Crystal & Space group & System & Theory & Maximum displacement of a host atom from its unrelaxed position [Å] \\
\hline
ZrSi2-type hafnium disilicide & - & neutral H in an interstitial position, periodic cell with 30 atoms & PBEsol & 0.120 \\
CuAu-ordered Ga$_{0.5}$Al$_{0.5}$As & P$\bar{4}$m2 & neutral Cu in an interstitial position, periodic cell with 32 atoms & PBE & 0.084 \\
trigonal Hf$_2$TiC$_3$ & P$\bar{3}$m1 & neutral N in an interstitial position, periodic cell with 24 atoms & r2SCAN & 0.201 \\
orthorhombic ordered Hf$_{0.25}$Zr$_{0.75}$O$_2$ & Pmm2 & neutral missing O atom (site 1 of 6), periodic cell with 24 atoms & PBE & 0.129 \\
rhombohedral GeSb$_2$SeTe$_3$ & R3m & neutral native Sb interstitial, periodic cell with 28 atoms & PBE & 0.743 \\
hexagonal sodium arsenide (Na$_3$As) & P6$_3$/mmc & neutral H in an interstitial position, periodic cell with 24 atoms & PBEsol & 0.680 \\
rock salt indium(III) nitride & - & neutral native N interstitial, periodic cell with 32 atoms & PBEsol & 0.639 \\
Si2GeSn & P-4m2 & neutral Sn interstitial, under +2% of biaxial strain in the (001) plane, 32-atom cell & PBEsol & 2.544 \\
VNiSi & F-43m & neutral V interstitial, 24-atom cell & PBE & 0.092 \\
zinc blende Si$_{0.5}$Ge$_{0.5}$ & F$\bar{4}$3m & neutral native Ge interstitial, periodic cell with 32 atoms & r2SCAN & 1.411 \\
rhombohedral Ga$_4$C & R$\bar{3}$m & neutral missing C atom (4-fold site), periodic cell with 30 atoms & PBE & 1.364 \\
NaLiCu2O4 & P-1 & neutral O vacancy (4-fold site), 24-atom cell & PBE & 0.317 \\
spinel MgIn2O4 & Fd-3m & neutral H interstitial, 28-atom cell & r2SCAN & 0.379 \\
trigonal ordered Mg$_{0.25}$Zn$_{0.75}$O & P3m1 & neutral native O interstitial, periodic cell with 32 atoms & PBEsol & 0.770 \\
Li2PbIn & P4/mmm & neutral B interstitial, 32-atom cell & PBE & 0.540 \\
rhombohedral PtTe & R$\bar{3}$m & neutral O in an interstitial position, periodic cell with 28 atoms & r2SCAN+rVV10 & 0.330 \\
hexagonal ZrTiInC & P$\bar{6}$m2 & neutral native Ti interstitial, periodic cell with 32 atoms & PBEsol & 1.917 \\
trigonal TaNbC & P3m1 & neutral native Ta interstitial, periodic cell with 27 atoms & r2SCAN & 0.271 \\
hexagonal titanium mononitride (TiN) & P6$_3$/mmc & neutral C in an interstitial position, periodic cell with 36 atoms & PBEsol & 0.686 \\
orthorhombic Hg$_2$ZnSeTe$_2$ & Imm2 & neutral native Te interstitial, periodic cell with 30 atoms & PBEsol & 2.887 \\
wurtzite InAs & P63mc & neutral As interstitial, 36-atom cell & r2SCAN & 1.395 \\
orthorhombic ordered Zr$_{0.5}$Ti$_{0.5}$Si & Pmn2$_1$ & neutral native Zr interstitial, periodic cell with 32 atoms & PBE & 3.064 \\
InGaNAs & P3m1 & neutral N vacancy, 36-atom cell & PBEsol & 0.574 \\
rhombohedral PdAu & R$\bar{3}$m & neutral O in an interstitial position, periodic cell with 32 atoms & PBE & 0.275 \\
trigonal Sn$_2$Si$_4$C$_3$Ge$_3$ & P3m1 & neutral missing Si atom (site 2 of 4), periodic cell with 36 atoms & PBEsol & 0.458 \\
orthorhombic Au$_2$PbP$_2$ & Cmcm & neutral missing Au atom (3-fold site), periodic cell with 30 atoms & PBEsol & 1.038 \\
rutile stannic oxide & - & neutral F in an interstitial position, periodic cell with 24 atoms & PBEsol & 0.364 \\
tetragonal SrAu$_2$O$_4$ & I4$_1$/a & neutral native Au interstitial, periodic cell with 28 atoms & r2SCAN & 0.754 \\
monoclinic Pb$_7$S$_2$Te$_5$ & C2/m & neutral native S interstitial, periodic cell with 42 atoms & PBEsol & 1.020 \\
rhombohedral ScAlCTe & R3m & neutral H in an interstitial position, periodic cell with 28 atoms & PBEsol & 0.171 \\
tetragonal YGe$_2$NbO$_8$ & I$\bar{4}$ & neutral native O interstitial, periodic cell with 24 atoms & PBEsol & 0.537 \\
tetragonal MgCu$_2$ZrC$_2$ & P4/mmm & neutral missing C atom, periodic cell with 24 atoms & PBE & 0.101 \\